hexagonal GaN(10-10)/Cu2HgSiS4(110) interface; r2SCAN+rVV10 with HSE06 band edges; hole barrier from GaN into Cu2HgSiS4: -1.14 eV; electron barrier from Cu2HgSiS4 into GaN: 0.421 eV
GaAs(100) grown on AgCuS(010); r2SCAN+rVV10; shortest interatomic distance across the interface: 2.29 Å
TmIn3(100)/ZnSiN2(010); r2SCAN+rVV10 with HSE06 band edges (remark: this method failed a lab check: a barrier's change between two metals on one substrate; 4f levels left out); electron Schottky barrier: 2.19 eV; hole Schottky barrier: 2.69 eV
Ir(100) grown on CaS(100); r2SCAN+rVV10; shortest interatomic distance across the interface: 2.46 Å; dipole-induced potential shift at the interface: 2.73 eV
ZrSi2(010)/hexagonal GaN(10-10); r2SCAN+rVV10 with HSE06 band edges (remark: this method failed a lab check: a barrier's change between two metals on one substrate); electron Schottky barrier: 0.482 eV; hole Schottky barrier: 2.72 eV
CdBr2(0001) [4H polytype] grown on KHoS2(0001); r2SCAN+rVV10; work of separation W_sep: 0.221 J/m^2; shortest interatomic distance across the interface: 3.46 Å; dipole-induced potential shift at the interface: 1.88 eV
C5GaTi4 in P3m1; r2SCAN; density: 5.03 g/cc; energy relative to competing phases: 299 meV atom⁻¹; E_coh per atom: 6.45 eV atom⁻¹; density of states at the Fermi level: 0.24 per eV per atom
LiHf3Re2 in P4/nmm; r2SCAN; ΔH_f: -0.2 eV atom⁻¹
Mg2Si(111) grown on Si(111); r2SCAN+rVV10; shortest interatomic distance across the interface: 2.52 Å
Ta2Te3(20-1) grown on RbCl(100); r2SCAN+rVV10 (remark: this method failed a lab check: work of separation); work of separation W_sep: 0.209 J/m^2
Cu on a CdSe(10-10) substrate; r2SCAN with HSE06 band edges (remark: this method failed a lab check: a barrier's change between two contacts on one III–V crystal; this method failed a lab check: a barrier's change between two nitrides or other such compounds on Si or Ge); electron Schottky barrier: -0.0121 eV; hole Schottky barrier: 1.43 eV [lab value: Cu on CdSe: Schottky barrier for electrons = 0.33 eV (300 K, n-type)]
F-43m ZnSe(111)A on R3m InSe(0001); r2SCAN+rVV10; work of separation W_sep: 0.358 J/m^2; shortest interatomic distance across the interface: 2.93 Å; dipole-induced potential shift at the interface: 0.494 eV
Au(111) grown on B6P(0001); r2SCAN+rVV10; shortest interatomic distance across the interface: 2.12 Å; dipole-induced potential shift at the interface: -0.183 eV
P63mc MgTe(11-20) on P21/m Zn3Mo2O9(001); r2SCAN+rVV10 with HSE06 band edges; hole barrier from MgTe into Zn3Mo2O9: 1.72 eV; electron barrier from Zn3Mo2O9 into MgTe: 0.429 eV
bilayer with WS2 on top of MoSSe; r2SCAN+rVV10 with HSE06 band edges; electron barrier from MoSSe into WS2: -0.138 eV
Pbca HfO2(010) on P21/c La2Si2O7(011); r2SCAN+rVV10; work of separation W_sep: 1.04 J/m^2; shortest interatomic distance across the interface: 1.99 Å; dipole-induced potential shift at the interface: 1.72 eV